Crystal & Symmetry & Theory & Remark & ΔEf [eV/atom] \\
\hline
B3N2P & P3m1, #156 & GGA-PBEsol & - & -0.62 \\
Zn5Se4Te & Imm2, #44 & r2SCAN+D3(BJ) & doubtful: it includes the strain energy of another functional's geometry & -0.76 \\
Al4PN3 & P-43m, #215 & AM05 & - & -0.96 \\
MgSn2ZnO4 & Pm, #6 & MACE-MPA-0 (machine-learned potential) & - & -1.59 \\